{"formula": "Zn(OH)(H2O)2-OSn(OH)3 + HF2⁻ reaction in water (Zn-O cleavage, cluster model of In, Ga, Zn or Sn oxide, e.g. IGZO, ITO)", "case": "explicit solvation by 3 extra H2O, etchant conc. 1 M, alternate mechanism to the lowest found, via initial addition of the new ligand to the metal", "xc": "r2SCAN-D4/SMD//B3LYP-D4", "remark": "this method missed its lab check; the metal has fewer neighbors than in many solids, so may react far more easily than its film; the metal may hold too few waters; ωB97M-V's barriers on metals are below measured ones; forms with a further bridge, which can be much lower, were left out", "Gibbs energy barrier at 25 °C (largest rise from the reactants or any minimum reached first) [kJ/mol]": 39.1}
{"formula": "aqueous-phase oxidation of Ge(OH)F2-SiH3 (a cluster representing SiGe) at the Ge-Si bond by the HO2⁻ ion", "case": "microsolvated by 3 additional H2O, etchant at 1 M, multistep oxidative route, not the lowest identified", "xc": "PBE0-D3(BJ)/SMD//B3LYP-D4", "remark": "this method missed its lab check; rough, as a constrained structure stands in for a saddle; ωB97M-V's barriers for Ge and SiGe are far above those from measured etch rates", "Gibbs energy barrier at 25 °C (largest rise from the reactants or any minimum reached first) [kJ/mol]": 70.9}
{"formula": "aqueous cleavage of the Sn-O bond of Sn(OH)3-OIn(OH)2(H2O) (a cluster model of an oxide of In, Ga, Zn or Sn, such as IGZO or ITO) by HCl", "case": "3 extra explicit H2O, [preassociated etchant] = 1 M, via initial coordination of the entering group to the metal", "xc": "r2SCAN-D4/SMD//B3LYP-D4", "remark": "this method missed its lab check; the metal has fewer neighbors than in many solids, so may react far more easily than its film; the metal may hold too few waters; ωB97M-V's barriers on metals are below measured ones; forms with a further bridge, which can be much lower, were left out", "Gibbs energy barrier at 25 °C (largest rise from the reactants or any minimum reached first) [kJ/mol]": 50.1, "log10 of the Eyring rate per bond in s⁻¹ (25 °C, 1 mol/L of preassociated etchant)": 4.0}
{"formula": "aqueous cleavage of the Si-H bond of SiH-H on an edge of a ten-atom cage cut from silicon and capped with H, as on a (100) face (a cluster model of silicon) by OH⁻ with N(CH3)4⁺", "case": "reactants plus 3 explicit H2O, preformed etchant complex conc. 1 M, associative mechanism", "xc": "ωB97M-V/SMD//B3LYP-D4", "remark": "this method missed its lab check; B3LYP-D4 and ωB97M-V disagree, so the saddle may be misplaced", "Gibbs energy barrier at 25 °C (largest rise from the reactants or any minimum reached first) [kJ/mol]": 51.0, "log10 of the Eyring rate per bond in s⁻¹ (25 °C, 1 mol/L of preassociated etchant)": 3.9}
{"formula": "HCl-induced splitting of Al(OH)2(H2O)-NH2 (AlN model cluster) at its Al–N bond under aqueous conditions", "case": "3 extra explicit H2O, [preassociated etchant] = 1 M, via initial coordination of the entering group to the metal", "xc": "DLPNO-CCSD(T)/CBS//B3LYP-D4 plus ωB97M-V/SMD solvation", "remark": "this method missed its lab check; the metal has fewer neighbors than in many solids, so may react far more easily than its film; the metal may hold too few waters; ωB97M-V's barriers on metals are below measured ones", "Gibbs energy barrier at 25 °C (largest rise from the reactants or any minimum reached first) [kJ/mol]": 44.0, "log10 of the Eyring rate per bond in s⁻¹ (25 °C, 1 mol/L of preassociated etchant)": 5.1}
{"formula": "B(OH)F-OSi(OH)3 + H3PO4 + H3O⁺ reaction in water (B-O cleavage, borosilicate glass cluster model)", "case": "extra explicit H2O: 3, etchant: 1 mol/L, preassociated, mechanism: associative, path: alternative to lowest found", "xc": "PBE0-D3(BJ)/SMD//B3LYP-D4", "remark": "this method missed its lab check", "Gibbs energy barrier at 25 °C (largest rise from the reactants or any minimum reached first) [kJ/mol]": 55.5}
{"formula": "Hf–O scission reaction between H3PO4 and a water-solvated hafnium silicate cluster (HfF3-OSi(OH)3)", "case": "explicit solvation by 3 extra H2O, etchant conc. 1 M, alternate mechanism to the lowest found, via initial addition of the new ligand to the metal", "xc": "LC-ωPBE-D3(BJ)/SMD//B3LYP-D4", "remark": "this method missed its lab check; the metal has fewer neighbors than in many solids, so may react far more easily than its film; the metal may hold too few waters; ωB97M-V's barriers on metals are below measured ones; forms with a further bridge, which can be much lower, were left out", "Gibbs energy barrier at 25 °C (largest rise from the reactants or any minimum reached first) [kJ/mol]": 42.0}
{"formula": "the aqueous cleavage of the Si-O bond of SiF3-OGe(OH)3 (a cluster model of SiGe's oxide) by H3PO4", "case": "3 further explicit waters, etchant at 1 mol/L, an alternative to the lowest path found, associative path", "xc": "r2SCAN-D4/SMD//B3LYP-D4", "remark": "this method missed its lab check", "Gibbs energy barrier at 25 °C (largest rise from the reactants or any minimum reached first) [kJ/mol]": 52.2}
{"formula": "H3O⁺-assisted cleavage of the Ge-H bond of GeH3-H by HF in aqueous solution", "case": "reactants plus 3 explicit H2O, preformed etchant complex conc. 1 M, direct non-adduct route", "xc": "DLPNO-CCSD(T)/CBS//B3LYP-D4 plus ωB97M-V/SMD solvation", "remark": "this method missed its lab check; ωB97M-V's barriers for Ge and SiGe are far above those from measured etch rates", "Gibbs energy barrier at 25 °C (largest rise from the reactants or any minimum reached first) [kJ/mol]": 147.5, "log10 of the Eyring rate per bond in s⁻¹ (25 °C, 1 mol/L of preassociated etchant)": -13.0}
{"formula": "Zn–Te bond cleavage in Zn(OH)(H2O)2-TeH (a cluster model of ZnTe) by OH⁻ in aqueous solution", "case": "hydrolytic pathway, 1 M etchant, 3 added explicit waters", "xc": "ωB97M-V/SMD//B3LYP-D4", "remark": "this method missed its lab check; the metal has fewer neighbors than in many solids, so may react far more easily than its film; the metal may hold too few waters; ωB97M-V's barriers on metals are below measured ones", "Gibbs energy barrier at 25 °C (largest rise from the reactants or any minimum reached first) [kJ/mol]": 37.1, "log10 of the Eyring rate per bond in s⁻¹ (25 °C, 1 mol/L of etchant)": 6.3}
{"formula": "NH3-assisted hydrolysis of the Si–N bond in the silicon nitride cluster model Si(NH2)2(OH)-NH2 in aqueous solution", "case": "3 extra explicit H2O, [etchant] = 1 M, associative alternative to the lowest pathway found", "xc": "ωB97M-V/C-PCM//B3LYP-D4", "remark": "this method missed its lab check; ωB97M-V's Si-N barriers are far below those from measured etch rates", "Gibbs energy barrier at 25 °C (largest rise from the reactants or any minimum reached first) [kJ/mol]": 73.3}
{"formula": "Al-P bond breaking by H2O in the water-solvated Al(OH)2(H2O)-PH2 cluster model of AlP", "case": "hydrolysis pathway, in pure water, 3 extra water molecules treated explicitly", "xc": "ωB97M-V/C-PCM//B3LYP-D4", "remark": "this method missed its lab check; the metal has fewer neighbors than in many solids, so may react far more easily than its film; the metal may hold too few waters; ωB97M-V's barriers on metals are below measured ones", "Gibbs energy barrier at 25 °C (largest rise from the reactants or any minimum reached first) [kJ/mol]": 55.5, "log10 of the Eyring rate per bond in s⁻¹ (25 °C, in pure water)": 3.1}
{"formula": "aqueous-phase oxidation of In(OH)2(H2O)-PH2 (a model cluster for InP) with H2O2 at the In-P bond", "case": "stepwise oxidation mechanism, 4 additional explicit waters, etchant concentration 1 mol/L", "xc": "PBE0-D3(BJ)/SMD//B3LYP-D4", "remark": "this method missed its lab check; B3LYP-D4 and ωB97M-V disagree, so the saddle may be misplaced; the metal has fewer neighbors than in many solids, so may react far more easily than its film; the metal may hold too few waters; ωB97M-V's barriers on metals are below measured ones", "Gibbs energy barrier at 25 °C (largest rise from the reactants or any minimum reached first) [kJ/mol]": 97.3, "log10 of the Eyring rate per bond in s⁻¹ (25 °C, 1 mol/L of etchant)": -4.3}
{"formula": "Si–C bond cleavage by H3PO4 in the low-k organosilicate cluster model Si(OH)2F-CH3 in aqueous solution", "case": "1 M etchant, 3 more waters treated explicitly, associative channel", "xc": "r2SCAN-D4/SMD//B3LYP-D4", "remark": "this method missed its lab check", "Gibbs energy barrier at 25 °C (largest rise from the reactants or any minimum reached first) [kJ/mol]": 148.3, "log10 of the Eyring rate per bond in s⁻¹ (25 °C, 1 mol/L of etchant)": -13.2}
{"formula": "aqueous cleavage of the Si-Si bond of SiH2-SiH2 in the ring SiH2(SiH2)4 (a cluster model of amorphous silicon) by HF", "case": "microsolvated by 3 additional H2O, c(etchant) = 1 mol/L, direct path without an adduct", "xc": "LC-ωPBE-D3(BJ)/SMD//B3LYP-D4", "remark": "this method missed its lab check", "Gibbs energy barrier at 25 °C (largest rise from the reactants or any minimum reached first) [kJ/mol]": 118.1, "log10 of the Eyring rate per bond in s⁻¹ (25 °C, 1 mol/L of etchant)": -7.9}
{"formula": "rupture of the Hf-O bond in Hf(OH)3-OTi(OH)3, a doped or mixed HfO2 cluster model, by H3PO4 (aq)", "case": "3 additional explicit water molecules, 1 M etchant, pathway in which the metal first binds the incoming group", "xc": "ωB97M-V/SMD//B3LYP-D4", "remark": "this method missed its lab check; the metal has fewer neighbors than in many solids, so may react far more easily than its film; the metal may hold too few waters; ωB97M-V's barriers on metals are below measured ones; forms with a further bridge, which can be much lower, were left out", "Gibbs energy barrier at 25 °C (largest rise from the reactants or any minimum reached first) [kJ/mol]": 68.1, "log10 of the Eyring rate per bond in s⁻¹ (25 °C, 1 mol/L of etchant)": 0.9}
{"formula": "Si–O bond cleavage in the silicon oxynitride cluster model Si(OH)3-OSi(NH2)3 by HF2⁻ in aqueous solution", "case": "1 M etchant, 3 more waters treated explicitly, associative channel", "xc": "PBE0-D3(BJ)/SMD//B3LYP-D4", "remark": "this method missed its lab check", "Gibbs energy barrier at 25 °C (largest rise from the reactants or any minimum reached first) [kJ/mol]": 50.6, "log10 of the Eyring rate per bond in s⁻¹ (25 °C, 1 mol/L of etchant)": 3.9}
{"formula": "hydrated F⁻ and NH4⁺ cleaving the Ge-Ge bond of Ge(GeH3)2(OH)-GeH3, a cluster model of Ge", "case": "extra explicit H2O: 3, etchant: 1 mol/L, preassociated, mechanism: associative, path: alternative to lowest found", "xc": "ωB97M-V/C-PCM//B3LYP-D4", "remark": "this method missed its lab check; rough, as a constrained structure stands in for a saddle; ωB97M-V's barriers for Ge and SiGe are far above those from measured etch rates", "Gibbs energy barrier at 25 °C (largest rise from the reactants or any minimum reached first) [kJ/mol]": 129.5}
{"formula": "cleavage of Si–P in SiH2(OH)–PH2 by NH2O⁻ (aq.), phosphorus-doped Si cluster model", "case": "1 M etchant, 3 more waters treated explicitly, associative channel", "xc": "ωB97M-V/SMD//B3LYP-D4", "remark": "this method missed its lab check", "Gibbs energy barrier at 25 °C (largest rise from the reactants or any minimum reached first) [kJ/mol]": 33.7, "log10 of the Eyring rate per bond in s⁻¹ (25 °C, 1 mol/L of etchant)": 6.9}
{"formula": "aqueous-phase oxidation of Ga(OH)2(H2O)-AsH2 (a cluster representing GaAs) at the Ga-As bond by the HO2⁻ ion", "case": "stepwise oxidation mechanism, 3 additional explicit waters, etchant concentration 1 mol/L", "xc": "ωB97M-V/C-PCM//B3LYP-D4", "remark": "this method missed its lab check; probably too high, as this functional overestimates saddles with a long O-O bond; the metal has fewer neighbors than in many solids, so may react far more easily than its film; the metal may hold too few waters; ωB97M-V's barriers on metals are below measured ones", "Gibbs energy barrier at 25 °C (largest rise from the reactants or any minimum reached first, even off the path) [kJ/mol]": 108.1}
{"formula": "the aqueous cleavage of the Ge-Si bond of Ge(SiH3)3-SiH3 (a cluster model of SiGe) by water (helped by NH3)", "case": "3 further explicit waters, etchant at 1 mol/L, direct path with no adduct", "xc": "ωB97M-V/C-PCM//B3LYP-D4", "remark": "this method missed its lab check; ωB97M-V's barriers for Ge and SiGe are far above those from measured etch rates", "Gibbs energy barrier at 25 °C (largest rise from the reactants or any minimum reached first) [kJ/mol]": 189.5, "log10 of the Eyring rate per bond in s⁻¹ (25 °C, 1 mol/L of etchant)": -20.4}
{"formula": "aqueous cleavage of the Si-C bond of SiF3-CH2NH2 (a cluster model of a low-k film, as made or after a plasma) by acid hydrolysis with H3O⁺", "case": "3 extra explicit H2O, [etchant] = 1 M, associative alternative to the lowest pathway found", "xc": "LC-ωPBE-D3(BJ)/SMD//B3LYP-D4", "remark": "this method missed its lab check", "Gibbs energy barrier at 25 °C (largest rise from the reactants or any minimum reached first) [kJ/mol]": 138.8}
{"formula": "H3PO4-induced splitting of YF2(H2O)-OY(OH)2(H2O) (Y2O3 model cluster) at its Y–O bond under aqueous conditions", "case": "explicit solvation by 3 extra H2O, etchant conc. 1 M, alternate mechanism to the lowest found, via initial addition of the new ligand to the metal", "xc": "ωB97M-V/C-PCM//B3LYP-D4", "remark": "this method missed its lab check; the metal has fewer neighbors than in many solids, so may react far more easily than its film; the metal may hold too few waters; ωB97M-V's barriers on metals are below measured ones; forms with a further bridge, which can be much lower, were left out", "Gibbs energy barrier at 25 °C (largest rise from the reactants or any minimum reached first) [kJ/mol]": 69.0}
{"formula": "Si–Ge bond cleavage in SiH2(GeH3)-GeH3 (a cluster model of SiGe) by HF2⁻ in aqueous solution", "case": "4 extra explicit H2O, [etchant] = 1 M, associative alternative to the lowest pathway found", "xc": "ωB97M-V/SMD//B3LYP-D4", "remark": "this method missed its lab check; rough, as a constrained structure stands in for a saddle; ωB97M-V's barriers for Ge and SiGe are far above those from measured etch rates", "Gibbs energy barrier at 25 °C (largest rise from the reactants or any minimum reached first) [kJ/mol]": 92.8}